First-principles data

formula & system & method & remark & reaction energy with the products still adsorbed, referenced to the separated reactants [eV] & overall reaction energy, separated reactants to separated products [eV] \\
\hline
Mo native oxide, modeled as a-MoO$_{3}$ with 4.1 OH/nm² & reaction O-H* + MoO2Cl2 → O-MoO2Cl* + HCl at a full inhibitor layer of bis(dimethylamino)dimethylsilane (bound by SiMe2(NMe2)2 + H* → SiC4H12N* + C2H7N; 2.0 per nm²), simulation cell cross-section 1.46 nm² & r2SCAN+rVV10 & not checked against measurements; one patch of a glass that a learned potential made & -0.34 & -0.05 \\